{"formula": "indium bismuthide", "sg": "No. 129", "case": "cell and coordinates from the r²SCAN meta-GGA", "xc": "r2SCAN + Boltzmann transport with a constant mean free path", "remark": "this method missed its lab check; without dispersion, so weakly bound layers or chains may lie too far apart; the mean Hall coefficient's sign depends on the scattering that is assumed; the bands' parts of the mean Hall coefficient nearly cancel, so unequal scattering could change even its sign", "ordinary weak-field Hall coefficient at 295 K (negative if electron-like) (field along a) [×10⁻¹⁰ m³/C]": 2.22, "ordinary weak-field Hall coefficient at 295 K (negative if electron-like) (field along c) [×10⁻¹⁰ m³/C]": 10.8, "ordinary weak-field Hall coefficient at 295 K (negative if electron-like) (averaged over directions) [×10⁻¹⁰ m³/C]": 5.09}
{"formula": "reaction TiCpCl3* + H* → TiCpCl2* + HCl* on Al-terminated Al3Ti(110)", "xc": "rev-vdW-DF2", "remark": "this method missed its lab check; only an estimate, as no saddle converged", "activation barrier from the separately adsorbed reactants [eV]": 0.77}
{"formula": "surface reaction CH3NH2* → CH3* + NH2* on the N termination of ε-phase TaN(10-11)", "xc": "RPBE//rev-vdW-DF2", "activation barrier from the adsorbed reactant [eV]": 1.85, "energy of the transition state relative to the gas-phase reactant [eV]": 0.60}
{"formula": "Al–O bond cleavage in the Al silicate cluster model [Al(OH)3-OSi(OH)3]⁻ by HF2⁻ in aqueous solution", "case": "3 additional explicit water molecules, 1 M etchant, pathway in which the metal first binds the incoming group", "xc": "LC-ωPBE-D3(BJ)/SMD//B3LYP-D4", "remark": "this method missed its lab check; continuum solvation is poor at so high a charge; includes the metal's uptake of water; the metal may hold too few waters; forms with a further bridge, which can be much lower, were left out", "Gibbs energy of the product complex relative to the separated reactants (25 °C) [kJ/mol]": 4.6}
{"formula": "gaseous TeH(OEt)", "case": "name: ethoxohydridotellurium", "xc": "binary-encounter-Bethe (BEB) theory on Hartree-Fock orbitals with an ωB97M-V threshold", "remark": "not checked against measurements", "peak total electron-impact ionization cross section [Å²]": 11.9, "electron energy at the peak of the ionization cross section [eV]": 70}
{"formula": "a shorted capacitor of wurtzite AlN (0001) between Ni-ended NiAl(001) electrodes", "case": "8 cation planes thick, CsCl-type NiAl strained to fit the film, abrupt single-domain model", "xc": "PBEsol on r2SCAN+rVV10 geometries", "remark": "the same calculation in HSE06 missed its lab check; the electrode is strained by up to 6.0%", "electron barrier (interface that the polarization points away from) [eV]": 2.88, "electron barrier (interface that the polarization points toward) [eV]": 2.32, "hole barrier (interface that the polarization points away from) [eV]": 1.32, "hole barrier (interface that the polarization points toward) [eV]": 1.88}
{"formula": "decomposition of chemisorbed or physisorbed AlHI2 to surface-bound AlHI and I on Al/Co-terminated CoAl(110)", "xc": "r2SCAN+rVV10//rev-vdW-DF2", "remark": "this method puts whole depositions too far uphill; an adsorbate has partly split; the slab's lower magnetic state isn't used", "reaction energy (each species adsorbed separately) [eV]": -0.56}
{"formula": "elementary step SiH2* + * → SiH* + H* on Mo5Si3(110) with Si termination", "xc": "rev-vdW-DF2", "remark": "this method missed its lab check", "activation barrier from the adsorbed reactant [eV]": 0.32}